Simulation summary

crystal & symmetry & theory & computed Eg^dir [eV] \\
\hline
cubic PbTiO3 & Pm-3m & GW (G0W0@PBE) & 3.058 \\